orthorhombic AgInTe2 (space group No. 29) was studied in rVV10 (remark: doubtful: it includes the strain energy of another functional's geometry), where its ΔE vs. Pna21 order equals 48.13 meV/atom.
Within r2SCAN+rVV10, BeSiN2 (space group P3m1) (remark: doubtful: it includes the strain energy of another functional's geometry) is found to have a ΔE vs. Pna21 order of 177.9 meV/atom.